single Bi atom on free-standing ML 1H-TaS₂ with one empty S column by rev-vdW-DF2 (remark: not checked against measurements) → permeation barrier across the sheet, referenced to the landing site 2.07 eV